Simulation summary

We ran GGA-PBEsol on the (010) surface of Ag5 In4 in P-1 (9.1 Å slab) and found that its near-Fermi-level density of states (DOS, window half-width ≈ 0.2 eV) is 0.356 states/eV per atom.
When the (11-20) surface of Ce1 Pd1 Sb1 in P63/mmc (9.1 Å slab) is calculated with GGA-PBEsol, the near-Fermi-level density of states (DOS, window half-width ≈ 0.2 eV) is 3.015 states/eV per atom, the spin polarization near E_F is 92.06 % and the maximum local spin moment is 0.945 Bohr magnetons.
When N1 Sc2 Sn1 in P63/mmc is calculated with r2SCAN+SOC, the near-Fermi-level density of states (DOS, window half-width ≈ 0.2 eV) is 0.302 states/eV per atom.
When the (100) surface of Ag4 Ba1 Sb2 in P42/mnm (8.5 Å slab) is calculated with r²SCAN, the near-Fermi-level density of states (DOS, window half-width ≈ 0.2 eV) is 0.228 states/eV per atom.
We ran r²SCAN on the (10-10) surface of Ge2 Mn6 P1 in P-62m (5.5 Å slab) and found that its near-Fermi-level density of states (DOS, window half-width ≈ 0.2 eV) is 0.617 states/eV per atom, its spin polarization near E_F is -18.30 % and its maximum local spin moment is 3.765 Bohr magnetons.
When the (110) surface of Mo2GeSi3 in P4mm (4.6 Å film) is calculated with rev-vdW-DF2, the near-Fermi-level density of states (DOS, window half-width ≈ 0.2 eV) is 0.740 states/eV per atom.
When the (001) surface of Cu1 Te8 V4 in F-43m (16.1 Å slab) is calculated with HSE (remark: doubtful: the cells may be in different spin or electronic states, so their differences needn't come from the stated change), the near-Fermi-level density of states (DOS, window half-width ≈ 0.2 eV) is 0.249 states/eV per atom and the spin polarization near E_F is -37.65 %.
When a (001) film of VPd (about 12 Å thick) is calculated with vdW-DF-cx, the near-Fermi-level density of states (DOS, window half-width ≈ 0.2 eV) is 1.265 states/eV per atom.
When a (10-10) film of Bi5 Ge1 Pt3 (film thickness ~11 Å, plane indexed on the ordered lattice) is calculated with r²SCAN, the near-Fermi-level density of states (DOS, window half-width ≈ 0.2 eV) is 0.447 states/eV per atom.
We ran GGA-PBEsol on the (001) surface of Ga2 La1 Pt1 in Cmcm (8.6 Å slab) and found that its near-Fermi-level density of states (DOS, window half-width ≈ 0.2 eV) is 0.987 states/eV per atom.
We ran DFT-LDA on the (001) surface of CrB-type SrGe (14.5 Å slab) and found that its near-Fermi-level density of states (DOS, window half-width ≈ 0.2 eV) is 0.267 states/eV per atom.
When the (100) surface of Ge1 La1 N1 Pd1 in P4/nmm (5.9 Å slab) is calculated with HISS, the near-Fermi-level density of states (DOS, window half-width ≈ 0.2 eV) is 0.374 states/eV per atom.
When Ag9 Cu1 in P4/m is calculated with HSE12 (remark: doubtful: the k-mesh, or the interpolation on it, may be too coarse), the near-Fermi-level density of states (DOS, window half-width ≈ 0.2 eV) is 0.227 states/eV per atom.
We ran r2SCAN+SOC on the (11-20) surface of Au1 Pd3 Sn6 in R-3m (8.8 Å slab) (remark: doubtful) and found that its near-Fermi-level density of states (DOS, window half-width ≈ 0.2 eV) is 0.407 states/eV per atom.
When In5Te2SeS2 in R-3m is calculated with GGA-PBEsol (remark: doubtful), the near-Fermi-level density of states (DOS, window half-width ≈ 0.2 eV) is 0.416 states/eV per atom.
We ran HSE on a (10-11) film of AuAg4 (about 10 Å thick ({733} on the underlying cubic axes), with Cu for the outermost Ag) and found that its near-Fermi-level density of states (DOS, window half-width ≈ 0.2 eV) is 0.254 states/eV per atom.